PBEsol at r²SCAN's lattice run on zinc-blende CdTe in F-43m, In on Cd's site next to P on Te's site, charge 0, C3v symmetry finished: bond length r(P–In) at the defect centre (64-site cell, one-point Brillouin-zone sampling) = 2.536 Å